At the revTPSS level, Ba2HfZrF12 in C222 (remark: doubtful: it includes the strain energy of another functional's geometry) shows an energy of mixing ΔE$_{mix}$ (reference states: BaZrF$_{6}$ and BaHfF$_{6}$, both in space group Cmme) of 0.038 meV atom⁻¹.